First-principles data

Formula	System	Method	Remark	ΔE of dissociation at 0 K [eV]
gas-phase dissociation SiEt⁺ → Si⁺ + C2H5	-	ωB97M-V//ωB97X-D3(BJ)	not checked against measurements	4.16
the gas-phase dissociation SiHFBr⁺ → SiHF + Br⁺	-	ωB97M-V//ωB97X-D3(BJ)	not checked against measurements	6.37
the gas-phase dissociation CrH2⁻ → CrH + H⁻	-	ωB97M-V//ωB97X-D3(BJ)	not checked against measurements	2.67
Br⁻ formation from gas-phase PdBr⁻ by Pd atom loss	-	ωB97M-V//ωB97X-D3(BJ)	not checked against measurements	1.10
gas-phase dissociation SiF2(NEtMe)⁺ → SiF(NEtMe) + F⁺	-	ωB97M-V//ωB97X-D3(BJ)	not checked against measurements	14.83
gas-phase reaction CH2FI⁻ (weakly bound complex) → CH2F + I⁻	-	ωB97M-V//ωB97X-D3(BJ)	not checked against measurements	0.26
gas-phase dissociation SiF3(OSiMe3)⁺ → SiF2(OSiMe3)⁺ (rearranged) + F	-	ωB97M-V//ωB97X-D3(BJ)	not checked against measurements	3.11
gas-phase dissociation BMe2(OEt)⁺ → BMe2⁺ + OEt	-	ωB97M-V//ωB97X-D3(BJ)	not checked against measurements; a structure keeps a stray imaginary mode	2.24
the gas-phase dissociation GaFI2⁻ → GaI2⁻ + F	-	ωB97M-V//ωB97X-D3(BJ)	not checked against measurements	3.87
the gas-phase dissociation NsBu2⁺ (rearranged) → CH3CHNCH(CH3)CH2CH3⁺ + C2H5	parent molecule: di-sec-butylaminyl radical	ωB97M-V//ωB97X-D3(BJ)	not checked against measurements	4.67
the gas-phase dissociation WH2Cl4⁺ (rearranged) → WHCl4⁺ + H	-	ωB97M-V//ωB97X-D3(BJ)	not checked against measurements	2.60
the gas-phase dissociation WSF4⁺ → WF4 + S⁺	-	ωB97M-V//ωB97X-D3(BJ)	not checked against measurements	3.99
the gas-phase dissociation SiBr3I⁻ → SiBr3⁻ + I	-	ωB97M-V//ωB97X-D3(BJ)	not checked against measurements	1.18
the gas-phase dissociation Mo(MeCp)⁻ → Mo⁻ + MeCp	-	ωB97M-V//ωB97X-D3(BJ)	not checked against measurements	2.56
unimolecular decomposition InH2(NiPr2)⁻ → NiPr2 + InH2⁻ in vacuum	-	ωB97M-V//ωB97X-D3(BJ)	not checked against measurements	1.76
gas-phase dissociation C2H4⁺ → CH2⁺ + CH2	parent molecule: ethylene	ωB97M-V//ωB97X-D3(BJ)	not checked against measurements	7.50
ZrClBr⁻ formation by gas-phase elimination of atomic Cl from ZrCl2Br⁻	-	ωB97M-V//ωB97X-D3(BJ)	not checked against measurements; a ground state's spin is unsure; spin-contaminated	5.11
gas-phase dissociation ZrCl2(NEtMe)⁻ → ZrCl(NEtMe) + Cl⁻	-	ωB97M-V//ωB97X-D3(BJ)	not checked against measurements; a ground state's spin is unsure	2.69
I⁻ formation from gas-phase LuI⁻ by Lu atom loss	-	ωB97M-V//ωB97X-D3(BJ)	not checked against measurements; includes a large, rough spin-orbit shift; an atom's spin-orbit lowering may be too small; more diffuse functions might bind the anion more	1.31
gas-phase dissociation PH(NHMe)2⁺ → PH(NHMe) + NHMe⁺ (rearranged)	-	ωB97M-V//ωB97X-D3(BJ)	not checked against measurements	1.41
gas-phase dissociation InMe(iBu)⁻ → InMe + iBu⁻	-	ωB97M-V//ωB97X-D3(BJ)	not checked against measurements	2.22
gas-phase dissociation nBuSH⁺ → CH3CH2CH2CH2S⁺ (rearranged) + H	parent molecule: 1-butanethiol	ωB97M-V//ωB97X-D3(BJ)	not checked against measurements	0.83
gas-phase dissociation ZnCl(Me-amd)⁺ → Zn(Me-amd) + Cl⁺	Me-amd: N,N'-dimethylacetamidinato	ωB97M-V//ωB97X-D3(BJ)	not checked against measurements	9.86
gas-phase bond cleavage in SnHI2⁺ yielding neutral H and a rearranged isomer of SnI2⁺	-	ωB97M-V//ωB97X-D3(BJ)	not checked against measurements	2.37
the gas-phase dissociation ZnH(NEt2)⁻ → ZnH⁻ + NEt2	-	ωB97M-V//ωB97X-D3(BJ)	not checked against measurements; the ion is at best metastable	1.84
gas-phase dissociation GeHMe2⁻ → GeHMe⁻ + CH3	-	ωB97M-V//ωB97X-D3(BJ)	not checked against measurements	2.64
gas-phase dissociation La(tBu)Cl2⁺ (rearranged) → LaCl2⁺ + tBu	-	ωB97M-V//ωB97X-D3(BJ)	not checked against measurements	1.50
gas-phase dissociation AlH2(tBu)⁺ → AlH(tBu)⁺ + H	-	ωB97M-V//ωB97X-D3(BJ)	not checked against measurements	1.83
the gas-phase dissociation ReI2⁺ → ReI⁺ + I	-	ωB97M-V//ωB97X-D3(BJ)	not checked against measurements	2.35
dissociation of C2F3Cl⁻ into CFClCF and F⁻ in the gas phase	parent molecule: chlorotrifluoroethylene	ωB97M-V//ωB97X-D3(BJ)	not checked against measurements	2.36
MoHCl⁻ formation by gas-phase elimination of atomic Cl from MoHCl2⁻	-	ωB97M-V//ωB97X-D3(BJ)	not checked against measurements	4.64
gas-phase NH2 elimination from Ga(NH2)⁺ leaving bare Ga⁺	-	ωB97M-V//ωB97X-D3(BJ)	not checked against measurements	1.08